Computed values

compound & case & method & remark & result \\
\hline
Ti_Nb in a-NbN & unweighted average over sites & RPBE on r²SCAN geometries & not checked against measurements; a learned potential made the glass; sites were chosen for an easy hop of the host's atom & binding energy with an adjacent niobium vacancy, positive when binding is favorable 0.00 eV; activation barrier for a jump into an adjacent vacant Nb site 1.08 eV; activation energy offset from niobium self-diffusion by vacancy hopping (migration energy difference minus vacancy binding energy) -0.36 eV \\
Al on Nb's site in amorphous NbN & mean over sites & RPBE on r²SCAN geometries & not checked against measurements; a learned potential made the glass; sites were chosen for an easy hop of the host's atom & binding energy with an adjacent niobium vacancy, positive when binding is favorable 0.02 eV; activation barrier for a jump into an adjacent vacant Nb site 0.60 eV; activation energy offset from niobium self-diffusion by vacancy hopping (migration energy difference minus vacancy binding energy) -0.99 eV \\
W on Nb's site in amorphous NbN & mean over sites & RPBE on r²SCAN geometries & not checked against measurements; a learned potential made the glass; sites were chosen for an easy hop of the host's atom & binding energy with an adjacent niobium vacancy, positive when binding is favorable -0.05 eV \\